{"compound": "bare Ti(0001)", "system": "ordered monolayer of the carboxylic acid C5H10O2 (R-COOH → RCOO* + ½ H2, R = butyl), 4.49 molecules per nm², 1 per cell", "method": "rev-vdW-DF2", "remark": "this kind of calculation missed its lab check; r2SCAN+rVV10's magnetism here may be an artefact; such tilts were far too large; a carboxylate has bent over, and binds through its carbon too; without spin, though the layer may be magnetic", "angle between the chain axis and the surface normal [°]": 43}